Computed values

compound & symmetry & theory & remark & total magnetic moment per atom [μ_B/atom] \\
\hline
Au5RuSb5BrF36 & P-1 & r2SCAN+rVV10 & the magnetic order is undecided & 0.1 \\
RbTl3Ca8CoTa9NbSbO39 & P1 & r2SCAN & the magnetic order is undecided & 0.1 \\
Mg3ZnN & Pm-3m & r2SCAN & - & 0.0 \\
Pd3Pb3Bi4 & I-43d & r2SCAN+rVV10 & - & 0.0 \\
NaLiRh5Au5In20 & Cm & r2SCAN & - & 0.0 \\
MnSiTe3 & P-31c & r2SCAN & - & 0.8 \\
MgV4O10 & P-1 & r2SCAN+U & the magnetic order is undecided & 0.1 \\
Bi3GaAl2Mo2Se13 & P312 & HSE06+D3 & - & 0.0 \\
Ir5Ge3 & Pbam & r2SCAN & - & 0.0 \\
Cs2GaReN4 & I-4 & r2SCAN+rVV10 & - & 0.0 \\
Ba2SrTi2O7 & I4mm & r2SCAN & - & 0.0 \\
ordered CaTe0.2S0.8 & R-3m & r2SCAN & - & 0.0 \\
ScMn2Fe4InSn5 & Amm2 & r2SCAN & the magnetic order is undecided & 0.0 \\
Ag2Hg2SiSeS4 & C2 & r2SCAN & - & 0.0 \\
GdAg8Hg15CdGa7S32 & P1 & r2SCAN & the magnetic order is undecided & 0.1 \\
Sr3GeSe4 & I-43m & r2SCAN+rVV10 & - & 0.0 \\